First-principles data

DFT-PBEsol gives the Va_Sc^{×} defect (site 3 of 3) in Sc5PtNi4 [P4/mmm] (pure-element reservoirs, 40-atom supercell) a formation energy E_f of 2.93 eV.
DFT (r2SCAN) gives the Va_Pt^{×} defect (site 3 of 3) in Ca2Pt4Ga3Al [P-4m2] (pure-element reservoirs, 30-atom supercell) a formation energy E_f of 2.86 eV.
vdW-DF-cx gives the Va_Cu^{×} defect in Ti6MoCu [I4/mmm] (pure-element reservoirs, 32-atom supercell) (remark: doubtful: it includes the strain energy of another functional's geometry) a formation energy E_f of 1.90 eV.
DFT (r2SCAN) predicts that a neutral Hg-on-Cd antisite (next to 2 S and 2 Te) in CdHgSTe [Pm] (24-atom cell, from the pure elements) has a formation energy E_f of 0.94 eV.
BLYP+D3 predicts that the Va_Al^{×} defect (next to 1 N) in In3Al2NP4 [Cm] (pure-element reservoirs, 30-atom supercell) (remark: doubtful: it includes the strain energy of another functional's geometry) has a formation energy E_f of 3.45 eV.
hybrid DFT (HSE06) predicts that a neutral Ta-on-Sb antisite in Ta5Sb4 [I4/m] (27-atom cell, Sb-rich) (remark: doubtful: it includes the strain energy of another functional's geometry) has a formation energy E_f of 3.10 eV.
hybrid DFT (HSE06) gives a neutral Ge vacancy (site 2 of 7) in Ge7Si3 [Cm] (30-atom cell, Si-rich) (remark: doubtful: it includes the strain energy of another functional's geometry) a formation energy E_f of 3.61 eV.
DFT (r2SCAN) gives the Hf_Pd^{×} defect (site 2 of 4) in Hf2Pd9Bi [P4/mmm] (pure-element reservoirs, 24-atom supercell) a formation energy E_f of 2.32 eV.
r²SCAN+rVV10 predicts that the Va_Ta^{×} defect in TaPtS2Se2 [P3m1] (pure-element reservoirs, 24-atom supercell) has a formation energy E_f of 3.51 eV.
optB88-vdW gives the O_i^{×} defect in Hf3Pd4Ge2Si2 [C2/m] (pure-element reservoirs, 33-atom supercell) (remark: doubtful: it includes the strain energy of another functional's geometry) a formation energy E_f of -2.63 eV.
DFT (r2SCAN) gives a neutral Cu-on-Ni antisite (site 1 of 3) in CoNi3Cu2Al6 [Amm2] (24-atom cell, from the pure elements) (remark: doubtful: the cells may be in different spin or electronic states, so their differences needn't come from the stated change) a formation energy E_f of 0.69 eV.
DFT (LDA) predicts that the Va_P^{×} defect (site 4 of 8) in In3Ga2Al3P8 [Pm] (pure-element reservoirs, 32-atom supercell) (remark: doubtful: it includes the strain energy of another functional's geometry) has a formation energy E_f of 2.61 eV.
DFT-PBEsol predicts that the Mn_Ni^{×} defect (site 2 of 3) in MnFe5Pd3Ni3 [Cm] (pure-element reservoirs, 36-atom supercell) (remark: doubtful: the run may have ended in a false, metastable or unconverged electronic or spin state) has a formation energy E_f of 1.10 eV.
DFT-PBEsol predicts that the Va_Si^{×} defect (site 1 of 2) in Y8Si5As [I-4] (pure-element reservoirs, 28-atom supercell) has a formation energy E_f of 2.62 eV.
TPSS predicts that a neutral Si-on-Sn antisite in Si2GeSn [P-3m1] (32-atom cell, from the pure elements) (remark: doubtful: it includes the strain energy of another functional's geometry) has a formation energy E_f of -0.30 eV.
DFT (r2SCAN) gives the Va_Mg^{×} defect (site 2 of 2) in ordered Mg0.75Cd0.25F2 [Cmmm] (pure-element reservoirs, 24-atom supercell) (remark: doubtful: it includes the strain energy of another functional's geometry) a formation energy E_f of 13.66 eV.
hybrid DFT (HSE06) gives a neutral Ag-on-Cu antisite (next to 6 Ag and 6 Cu) in Ag2Cu3 [P42/m] (30-atom cell, Ag-rich) (remark: doubtful: it includes the strain energy of another functional's geometry) a formation energy E_f of 0.38 eV.
r²SCAN-L gives a neutral H interstitial in ScRu6P4 [P-6m2] (33-atom cell, from the pure elements) (remark: doubtful: it includes the strain energy of another functional's geometry) a formation energy E_f of 0.43 eV.
hybrid DFT (HSE06) gives the Al_As^{×} defect (next to 1 Al and 3 In) in In4Al3As7 [Imm2] (pure-element reservoirs, 28-atom supercell) (remark: doubtful: it includes the strain energy of another functional's geometry) a formation energy E_f of 3.16 eV.
PET-OMat-S (machine-learned potential) gives the Va_Sn^{×} defect in Sr5Ga2Sn [Fmmm] (pure-element reservoirs, 32-atom supercell) a formation energy E_f of 2.28 eV.
PET-OMat-S (machine-learned potential) gives the Va_I^{×} defect in K2TeI4 [I4/mmm] (pure-element reservoirs, 28-atom supercell) a formation energy E_f of 1.63 eV.
PET-OMat-S (machine-learned potential) gives a neutral Co-on-Ti antisite (site 2 of 2) in Ti2Ir2Co2GaAl [P-4m2] (32-atom cell, from the pure elements) a formation energy E_f of 2.13 eV.
SevenNet-0 (machine-learned potential) gives a neutral Ru vacancy in Sc4RuCu2Zn [R-3m] (32-atom cell, from the pure elements) a formation energy E_f of 1.63 eV.
DFT-PBEsol gives the Va_Mo^{×} defect (next to 5 Se and 1 Te) in a sheet of ZrMo2Se4Te2 (pure-element reservoirs, 27-atom supercell) a formation energy E_f of 4.23 eV.
DFT-PBEsol predicts that the Va_Hf^{×} defect in HfCo2Ga [Fm-3m] (pure-element reservoirs, 32-atom supercell) has a formation energy E_f of 3.82 eV.
DFT-PBEsol predicts that a neutral Zr vacancy in HfZrZn4 [F-43m] (24-atom cell, from the pure elements) has a formation energy E_f of 1.92 eV.
PBEsol+D3(BJ) predicts that the Ga_As^{×} defect in GaAl2AsSb2 [Cm] (pure-element reservoirs, 36-atom supercell) (remark: doubtful: it includes the strain energy of another functional's geometry) has a formation energy E_f of 2.26 eV.
DFT (r2SCAN) gives a neutral Ga-on-Ir antisite in Y2Ir3Ga [R-3m] (24-atom cell, from the pure elements) a formation energy E_f of 0.40 eV.
r²SCAN+D3(BJ)-ATM gives the Va_Y^{×} defect in SrYCuS3 [Cmcm] (pure-element reservoirs, 36-atom supercell) a formation energy E_f of 8.59 eV.
DFT-PBEsol predicts that a neutral In vacancy (site 1 of 3) in Y2AuIn8 [P4/mmm] (33-atom cell, from the pure elements) (remark: doubtful) has a formation energy E_f of 0.96 eV.
DFT-PBEsol predicts that the Va_Zr^{×} defect in ZrRuP [P31m] (pure-element reservoirs, 27-atom supercell) has a formation energy E_f of 3.38 eV.
DFT (r2SCAN) predicts that the S_i^{×} defect in WVS2Se2 [Pm] (pure-element reservoirs, 24-atom supercell) (remark: doubtful: it includes the strain energy of another functional's geometry) has a formation energy E_f of 1.99 eV.